DFT results

compound & space group & method & remark & lattice thermal conductivity anisotropy κ$_{max}$/κ$_{min}$ at 300 K (r2SCAN+U, BTE) & lattice thermal conductivity along the least conductive direction at 300 K (BTE, r2SCAN+U) [W m⁻¹ K⁻¹] & average κ$_{lat}$ (r2SCAN+U, 300 K) [W m⁻¹ K⁻¹] \\
\hline
Pb2MoO4 & P21/c & Boltzmann equation in r2SCAN+U & without scattering by spins & 5.23 & 1.43 & 3.56 \\
Sr$_{16}$Cu$_{8}$O$_{23}$ & P$\bar{1}$ & Boltzmann equation in r2SCAN+U & without scattering by spins & 1.21 & 4.64 & 5.22 \\